DFT results

* Ni in place of one Pt atom 4.0 Å below the Si-terminated PtSi(011) surface, axes b < a < c: rev-vdW-DF2 (remark: this method missed its lab check on pure metals) substitutional incorporation energy of Ni from its ferromagnetic elemental solid, with the displaced Pt placed in solid Pt 0.31 eV
* reaction Sc(CH3)Cp2* + H* → ScCp2* + CH4* on Al/Sc-terminated Al3Sc(111): rev-vdW-DF2 (remark: this method missed its lab check; the barrier may be far too high, as the path may not begin at the reactant's lowest pose) energy barrier measured from the isolated adsorbed reactants 1.41 eV
* a-C:H with a hydrogen content of 36 at.% (simulation cell C96H54), one HCl molecule, at one cell's lowest site, centred 2.66 Å from the nearest atom of the undisturbed glass, closest contact H to C 1.99 Å, at rest: r2SCAN+rVV10 (remark: the glass is a bond-switching model; for the intact gas, which may also react with the glass) harmonic wavenumber ν̃ of the highest-frequency guest mode in a rigid glass matrix 2300 cm^-1, 2nd highest harmonic frequency of the guest (host atoms fixed) 590 cm^-1, rigid-host harmonic frequency ω of guest mode 3 (in descending order of frequency) 440 cm^-1, 4th highest harmonic frequency of the guest (host atoms fixed) 130 cm^-1, 5th highest harmonic frequency of the guest (host atoms fixed) 90 cm^-1, 6th highest harmonic frequency of the guest (host atoms fixed) 40 cm^-1
* polar orthorhombic (Pca21) ZrO2 with Ce on 18.8% of the cation sites, stress-free, one quasi-random Zr26Ce6O64 cell, uniform polarization reversal through the tetragonal structure: DFT (LDA) (remark: not checked against measurements) polarization reversal barrier 3.7 meV per formula unit, energy offset of the reversed-polarization state from the starting state, without dopant migration 0.8 meV per formula unit, P_s along c (ΔP/2) 41.1 μC/cm2
* an isolated pair of neutral Li and Sc atoms, lowest electronic state found, head-on collision, by centre-of-mass energy: scalar-relativistic ωB97M-V (remark: not checked against measurements) internuclear separation at closest approach for E = 1000 eV 0.2513 Å, internuclear separation at closest approach for E = 3000 eV 0.1353 Å
* SiO2 on the polar faces of 4H-SiC (model 3), O atom (bonded to 2 Si at 1.57 to 1.58 Å with an angle of 156°; 3.8 Å from the defect's centre; 2.8 Å into the amorphous SiO2 from the interface at the Si face (0001) of 4H-SiC) at a Si dangling bond (backed by three C) with added F (charge 0; 0.1 Å into the amorphous SiO2 from the interface at the Si face (0001) of 4H-SiC) in a stack: r2SCAN ΔSCF on HSE06 geometries (remark: atoms' shifts narrowly missed their lab check; one small model of the interface) E_B − ⟨E_B⟩ for O 1s (average taken inside the amorphous SiO2 without the defect) -0.52 eV
* N-for-O substitution in amorphous In-Zn oxide with 1 In to every 1 Zn, at an O site originally bonded to Zn at 1.86 Å, Zn at 1.88 Å, In at 2.07 Å: DFT (r2SCAN) (remark: a learned potential made the glass; not checked against measurements, and a related check on crystals missed; a single hole may be bound too weakly; one site in one model) correlation energy U 0.92 eV
* aqueous species In(NO3)(H2O)5²⁺, octahedral, singlet, ligand bound by 1 O; ligand, in any protonation state: nitrate: B3LYP-D4/C-PCM with no outer waters bond length between In and the ligand O atom 2.185 Å, shortest In–O(water) distance 2.190 Å, longest In–O(aqua) distance 2.206 Å